We ran optB88-vdW on rev-vdW-DF2 geometries on an ordered monolayer of the thiol C12H23F3S (R-SH → RS* + ½ H2, R = 12,12,12-trifluorododecyl) on bare Rh(111) (4.6 molecules per nm², 2 per cell) (remark: not checked against measurements; noisy by about 0.05 eV) and found that its work function of the uncoated surface is 5.47 eV.
When an O atom (of a hydroxyl; neighbours Zn at 1.98 Å (which has 4 O), Zn at 2.15 Å (5 O), In at 2.33 Å (6 O); H at 0.983 Å; 0.98 Å from the defect) at interstitial H (charge +1; as a hydroxyl; nearest metals Zn at 2.4 Å, Zn at 2.4 Å, Zn at 2.5 Å, In at 2.8 Å and Ga at 2.8 Å) in amorphous In-Ga-Zn-O (In:Ga:Zn = 1:3:6) (spectrum broadened by 1 eV, photon energies calibrated using the experimental ZnO peak) is calculated with r²SCAN with half a core hole (remark: not checked against measurements; a learned potential made the glass; includes a lasting rearrangement of the glass), the peak cross-section of the O K-edge absorption (1st of 2 peaks) is 0.80 Mb and the peak cross-section of the O K-edge absorption (2nd of 2 peaks) is 1.70 Mb.